Within r²SCAN+DMFT at 600 K with no U on the anions, paramagnetic, at long wavelengths, triclinic MnTaO4 in P-1 (double counting: following, kelvin: 600, wavelength: 633) is found to have a long-wavelength refractive index from DMFT of 2.33.